First-principles data

At the HSE06 level, a (11-20)-oriented KScSeTe surface in R3m, rhombohedral (t_film = 8.2 Å) shows an electron affinity (EA) of 2.5 eV.
At the HSE06 level, a neutral vacancy on the P sublattice (next to 2 Nb and 4 Ta) in TaNbMoP3 in Amm2, orthorhombic (30-atom supercell) shows a N(E) within ~0.4 eV of EF of 0.304 states/eV per atom.
At the PET-OMat-S (machine-learned potential) level, As at the P position (site 2 of 2) in Ga3Al2P3Sb2 in Cm, monoclinic (substituted fraction x = 1/9) shows a substitutional energy of 0.2 eV.
At the MS0 level, Sr4Sn2PO7 in Cmm2, orthorhombic (widely separated impurity pair) shows a M_tot per cell of 1.999 Bohr magnetons and a maximum local spin moment of 0.340 Bohr magnetons.
At the PBEsol level, the (10-11) surface of CaMg2P2O8 in P-3 (3.8 Å film) shows a surface energy of 0.5 J/m^2.
At the PET-MAD-S 1.6 (machine-learned potential) level, Pb substituting for In in Au6In in P4/mmm (1 in 4) shows a substitutional energy of 0.9 eV.
According to HISS, a sheet of CrSCl in P3m1 (2 layers) has a magnetic moment of 1.0 μB per atom.
At the r2SCAN level, a (111)-oriented YbPt3 surface in Pm-3m, cubic (t_film = 7.0 Å) (remark: doubtful) shows an average nearest-neighbor distance of 2.827 angstrom and a minimum interatomic distance of 2.807 angstrom.
At the HSE12s level, a neutral vacancy on the vanadium sublattice in VPd5Au2 in I4/mmm, tetragonal (32-atom supercell) (remark: doubtful: a missing or small moment may come from starting with too little spin, or none) shows a N(E) within ~0.4 eV of EF of 0.492 states/eV per atom.
According to HISS, a (110)-oriented Fe2CoAl surface in F-43m, cubic (t_film = 4.0 Å) (remark: doubtful: the cells may be in different spin or electronic states, so their differences needn't come from the stated change) has a work function Φ of 4.4 eV.
At the PBEsol level, V substituting for Nb in NbSi in P213 (1 in 16) shows a substitutional energy of 0.3 eV.
At the r2SCAN level, inverse perovskite Ca3TlN shows a lattice parameter along the a axis of 4.916 angstrom.
According to vdW-DF-C09, LaGa2Si2 in P-3m1 has a N(E) within ~0.4 eV of EF of 0.368 states/eV per atom.
At the HISS+SOC level, a slab cut parallel to the (11-20) plane of Y3C2 (thickness of about 7 Å, with substitution of the outermost Y by Lu) shows a calculated E_gap of 0.0 eV.
At the HSE06 level, a (100)-oriented LaYSbO2 surface in I4mm, tetragonal (t_film = 7.8 Å) (remark: doubtful: it includes the strain energy of another functional's geometry) shows a surface energy of 0.8 J/m^2.
According to HSE06+D3(BJ), a neutral vacancy on the Se sublattice in Te2Se in R3m, rhombohedral (48-atom host supercell, Te-rich regime) (remark: doubtful: it includes the strain energy of another functional's geometry) has an E_f of 1.3 eV.